PBEsol run on Mg2Ti4CN [P-3m1] finished: compression modulus = 107 GPa
PBEsol run on ZnGa4As4S [R3m] finished: compression modulus = 70 GPa
MACE-MPA-0 (machine-learned potential) run on ordered Sr0.5Ca0.5O [I4_1/amd] finished: compression modulus = 93 GPa
MACE-MPA-0 (machine-learned potential) run on Ca3MgTi4O12 [Pm] finished: compression modulus = 137 GPa
PET-OMat-S (machine-learned potential) run on FeRuCoNi [Fmmm] finished: compression modulus = 140 GPa
PBEsol run on In2TaNbO8 [P2] finished: compression modulus = 178 GPa
PBEsol run on MgLaRhGe2 [I-4m2] finished: compression modulus = 102 GPa
r2SCAN run on Mg2GaBiN4 [Pmc21] finished: compression modulus = 129 GPa
PET-OMAD-S (machine-learned potential) run on Au7Cu2 [P-62m] finished: compression modulus = 162 GPa
PBEsol run on FeNi5Ga2 [I4/mmm] finished: compression modulus = 198 GPa
PBEsol run on La4Y4BiSb3 [I4mm] finished: compression modulus = 60 GPa
MACE-MPA-0+D3(BJ) (machine-learned potential) run on CaMg3O12 [C2] finished: compression modulus = 103 GPa
PBEsol run on V2PdAg [C2/m] finished: compression modulus = 194 GPa
PBEsol run on Ta3Mo2Rh [Cmmm] finished: compression modulus = 253 GPa
PET-MAD-S 1.6 (machine-learned potential) run on HfZrSbAs [P-3m1] finished: compression modulus = 108 GPa
PET-MAD-S 1.6 (machine-learned potential) run on Ca2C2At [C2/c] finished: compression modulus = 34 GPa